Ag2 Cu2 O3 (space group I4₁/amd)
functional: PBEsol+DMFT
theoretical VBM–CBM gap: 1.69 eV
lab value: Ag2 Cu2 O3 (I41/amd): optical gap 2.2 eV (direct, RF magnetron sputtered film)